Calculated properties

DFT-PBEsol run on rock-salt CdO finished: electronic density of states near the Fermi level (within about 0.2 eV) = 0.235 states/eV per atom, mean Fermi velocity ⟨vF⟩ = 2.388 10⁵ m/s